First-principles data

Compound, Space group, Case, Method, Bulk modulus B [GPa]
tetragonal Al2ScN3, I-4m2, -, DFT-PBEsol, 179
tetragonal AlRu2Mo, P4/mmm, -, SevenNet-0 (machine-learned potential), 264
tetragonal TiSnHfN3, I4mm, -, PET-OMat-S (machine-learned potential), 149
MgGeN2, R-3m, -, PET-MAD-S 1.6+D3(BJ) (machine-learned potential), 216
zinc blende SiGe, -, -, DFT-PBEsol, 81
tetragonal AuPt, P4/mmm, -, PET-OMAD-S (machine-learned potential), 218
tetragonal Pb2TeS, P4/mmm, -, DFT-PBEsol, 52
CsCl-type InRh, Pm-3m, -, DFT-PBEsol, 176
orthorhombic Mo3Ta, Cmmm, -, PET-OMAD-S (machine-learned potential), 239
tetragonal Sn2GeSi, P-4m2, +1.2% isotropic strain within the (001) plane, DFT-PBEsol, 54
trigonal NbW2CN2, P3m1, -, PET-OMat-S (machine-learned potential), 340
Sc4Ni3PdSb4, P-43m, -, PET-OMAD-S (machine-learned potential), 105